With HSE06 at r2SCAN's lattice, we obtain for a complex of a missing zirconium atom and chlorine on the oxygen site in monoclinic zirconium(IV) oxide (charge -1, at a 3-fold site of O, C1 symmetry) a bond length r(Cl–O) in the defect centre of 1.643 angstrom.